Calculations on a neutral N vacancy in RbC2N2I3 (space group Pmmn) (32-atom cell, from the pure elements) with r2SCAN meta-GGA yield a defect formation energy of 3.88 eV.
With PET-OMAD-S (machine-learned potential), we obtain for neutral C in an interstitial position in tetragonal Mg3AgCu2 (space group P4/mmm, tetragonal) (relative to the pure elements, supercell of 24 atoms) a defect formation energy of 1.80 eV.
Calculations on a neutral Y vacancy (next to 1 As, 2 P and 3 Se) in monoclinic Y4AsPSe2 (space group P2/m, monoclinic) (relative to the pure elements, supercell of 32 atoms) with DFT-LDA (remark: doubtful: it includes the strain energy of another functional's geometry) yield a defect formation energy of 3.38 eV.
With MS-PBEl, we obtain for a neutral Sc-on-Bi antisite defect in orthorhombic Sc5Si2Bi (space group Fmmm, orthorhombic) (relative to the pure elements, supercell of 32 atoms) (remark: doubtful: it includes the strain energy of another functional's geometry) a defect formation energy of 3.36 eV.
With r2SCAN+rVV10, we obtain for a neutral Mn-on-Pt antisite defect (next to 2 Mn and 10 Pt) in tetragonal MnPt8 (space group I4/mmm, tetragonal) (supercell of 27 atoms, under platinum-rich conditions) (remark: doubtful: it includes the strain energy of another functional's geometry) a defect formation energy of 0.51 eV.
Calculations on a neutral Ca-on-In antisite defect in tetragonal Ca2InBiN (space group P4/mmm, tetragonal) (relative to the pure elements, supercell of 30 atoms) with HSE06 hybrid DFT (remark: doubtful: it includes the strain energy of another functional's geometry) yield a defect formation energy of -2.22 eV.
With r2SCAN+SOC, we obtain for a neutral Zn-on-Ta antisite defect in tetragonal TaPdZn2 (space group P4/mmm, tetragonal) (relative to the pure elements, supercell of 32 atoms) a defect formation energy of 0.41 eV.
Calculations on a neutral Sc-on-Ga antisite defect (next to 8 Ga and 4 Hf) in tetragonal ScHfGa6 (space group P4/mmm, tetragonal) (relative to the pure elements, supercell of 32 atoms) with r2SCAN meta-GGA (remark: doubtful) yield a defect formation energy of -0.33 eV.
Calculations on a neutral Pt vacancy (next to 4 Cu and 4 Pt) in orthorhombic Ba2Pt5Cu5 (space group Pmmm, orthorhombic) (relative to the pure elements, supercell of 24 atoms) with DFT (PBEsol) yield a defect formation energy of 1.91 eV.
With DFT (PBEsol), we obtain for a neutral Sn vacancy (site 1 of 3) in monoclinic Sn3GeSi6 (space group Cm, monoclinic) (relative to the pure elements, supercell of 30 atoms) (remark: doubtful) a defect formation energy of 2.87 eV.
Calculations on a neutral Hf vacancy (site 1 of 4) in rhombohedral Hf4NbCN4 (space group R3m, rhombohedral) (relative to the pure elements, supercell of 30 atoms) with DFT (PBEsol) (remark: doubtful: it relaxed to a cell whose proportions differ from the given one's by over 8%) yield a defect formation energy of 2.68 eV.
Calculations on a neutral Pb vacancy (site 2 of 2) in Mg4Pb4S7Se (space group C2/m) (32-atom cell, from the pure elements) with PET-OMat-S (machine-learned potential) yield a defect formation energy of 1.89 eV.